r2SCAN with spin–orbit coupling predicts that Ca1 Fe1 Ge2 Ni1 (No. 119) has an orbital moments (spins along c, Fe) of 0.045 μB, an orbital moments (spins along c, Ge) of -0.003 μB, an orbital moments (spins along a, Fe) of 0.067 μB and an orbital moments (spins along a, Ge) of 0.001 μB. r2SCAN with spin–orbit coupling gives Cr1 Ir1 Mo1 Rh1 (No. 47) an orbital moments (spins along c, Ir) of 0.003 μB. r2SCAN with spin–orbit coupling gives Tl2Cr2TiSe6 (C2/m) an orbital moments (spins along [1 0 −0.17], Cr) of -0.005 μB and an orbital moments (spins along b, Cr) of -0.003 μB. r2SCAN with spin–orbit coupling gives B2 Cr3 Mo2 (No. 12) an orbital moments (spins along [0.07 0 1], Mo) of 0.003 μB and an orbital moments (spins along b, Mo) of 0.003 μB. r2SCAN with spin–orbit coupling gives Ni2RhPt (I-4m2) an orbital moments (spins along c, Pt) of 0.101 μB, an orbital moments (spins along a, Rh) of 0.058 μB and an orbital moments (spins along a, Pt) of 0.105 μB. r2SCAN with spin–orbit coupling gives Fe2 Rh5 Zn1 (No. 139) an orbital moments (spins along a, Fe) of 0.055 μB and an orbital moments (spins along [0 1 −4], Fe) of 0.053 μB. r2SCAN with spin–orbit coupling predicts that Fe3 Ti2 V1 (No. 123) has an orbital moments (spins along c, Ti) of -0.022 μB and an orbital moments (spins along a, Ti) of -0.022 μB. r2SCAN with spin–orbit coupling gives SrFe4Al8 (I4/mmm) an orbital moments (spins along c, Sr) of -0.004 μB, an orbital moments (spins along c, Fe) of 0.065 μB and an orbital moments (spins along a, Fe) of 0.054 μB. r2SCAN with spin–orbit coupling predicts that Fe1 Pd6 Pt5 (No. 71) has an orbital moments (spins along c, Fe) of 0.056 μB and an orbital moments (spins along a, Fe) of 0.052 μB. r2SCAN with spin–orbit coupling predicts that Co5 Ir1 (No. 65) has an orbital moments (spins along b, Ir) of 0.136 μB and an orbital moments (spins along c, Ir) of 0.142 μB. r2SCAN with spin–orbit coupling gives Ir9 Ni1 Ru2 (No. 123) an orbital moments (spins along c, Ni) of 0.019 μB, an orbital moments (spins along c, Ru) of -0.002 μB, an orbital moments (spins along a, Ni) of 0.013 μB and an orbital moments (spins along a, Ru) of 0.001 μB. r2SCAN with spin–orbit coupling gives Ni2Pd5Au2 (P-1) an orbital moments (spins along [−0.15 1 −0.29], Ni) of 0.072 μB, an orbital moments (spins along [−0.15 1 −0.29], Au) of 0.012 μB, an orbital moments (spins along [1 0.26 0.48], Ni) of 0.073 μB and an orbital moments (spins along [1 0.26 0.48], Au) of 0.012 μB.